harmonic transition-state theory on optB88-vdW//rev-vdW-DF2 gives the elementary step *H2O + *O → 2 *OH over Ir(100) (remark: the same calculation in rev-vdW-DF2 missed its lab check on barriers; a lower minimum lies just before the saddle) a log10 k_fwd (s⁻¹ per site, unit coverages) at 200 °C of 13.0, a log10 k_fwd (s⁻¹ per site, unit coverages) at 300 °C of 13.1 and a log10 k_fwd (s⁻¹ per site, unit coverages) at 400 °C of 13.0.